Simulation summary

compound, space group, system, theory, remark, enthalpy relative to the Cmcm structure [meV/atom]
cubic SrRuO3, Pm-3m, under 5 GPa pressure, GGA-PBE, doubtful: it includes the strain energy of another functional's geometry, -2.800